Simulation summary

## CuGe₂As₃ (Cc, No. 9), P = 1 GPa
PET-OMAD-S (machine-learned potential) results
atomic volume: 22 Å3/atom

## Sn₃NbSe₆Te₂ (P3m1, No. 156)
r2SCAN+D3(BJ) results
atomic volume: 26 Å3/atom

## BaLi2O2 (I41/amd)
rigid-ion Morse (force field) results
remark: without LO-TO splitting
ω_max(Γ): 961 1/cm

## Ni₂PdPt₂Fe₅ (P4/mmm, No. 123)
MACE-MPA-0 (machine-learned potential) results
B0: 194 GPa

## HfTi3O8 (Cm), +2% biaxial strain in the (100) plane
PBE0 results
theoretical lowest direct band-gap energy E_dir: 4.767 eV

## CrZn₂S₄ (Ama2, No. 40)
rev-vdW-DF2 results
formation energy per atom: -0.5 eV atom⁻¹

## Ti₂WNb₃C₆ (P3̄m1, No. 164)
GGA-PBEsol results
elastic modulus C33: 538.4 GPa
elastic modulus C44: 243.0 GPa
VRH Poisson's ratio: 0.224
longitudinal wave velocity of the polycrystalline aggregate: 8.453 km/s
polycrystalline shear wave velocity: 5.040 km/s
elastic Debye temperature θD: 758.1 K

## ordered WVS₀.₅Te₃.₅ (P3m1, No. 156), (0001)-plane biaxial strain: -2%
HSE06 hybrid DFT results
density of electronic states g(E) within roughly 0.4 eV on either side of the Fermi level: 0.085 states/eV per atom
spin polarisation near the Fermi level: 1.28 %
maximum local spin moment: 1.390 μB

## ordered BeSiP₁.₅Sb₀.₅ (C2, No. 5)
GGA-PBEsol results
B0: 87 GPa

## GaInS₃ (P6₁, No. 169), (0001)-plane biaxial strain: +2%
GGA-PBEsol results
atomic volume: 24 Å3/atom

## Co₃CrS₆ (R3̄, No. 148)
MACE-MPA-0 (machine-learned potential) results
remark: without LO-TO splitting
ω_max(Γ): 327 1/cm

## HfTi7O16 (P1), +1% uniaxial strain along [001]
HSE06 hybrid DFT results
theoretical lowest direct band-gap energy E_dir: 3.948 eV

## Ga₂CuAu₄Mn (P4/mmm, No. 123), same cell size and shape as MnRh₄CuGa₂
GGA-PBEsol results
magnetic moment: 0.4 Bohr magnetons per atom

## La4PdAuSn8 (Cm)
r2SCAN meta-GGA results
⟨d⟩ from the Au site to its 5 NNs: 2.763 Å

## ordered SrCaSi₀.₅Ge₀.₅ (Imma, No. 74)
HSE06 hybrid DFT results
atomic volume: 32 Å3/atom

## Al5InP2As4 (P3m1), -1% uniaxial strain along [1-100]
r2SCAN meta-GGA results
me*: 0.34 mₑ